copper dialuminide (I4/mcm, No. 140), helium interstitial defect (He<sub>i</sub>), most stable site, He next to 2 Al, host Al displaced off the lattice sites, He taken from He gas | PBEsol on rescaled r2SCAN geometries (remark: not checked against measurements) | heat of solution without zero-point correction: 2.22 eV | heat of solution with the ZPE correction calculated in r2SCAN: 2.29 eV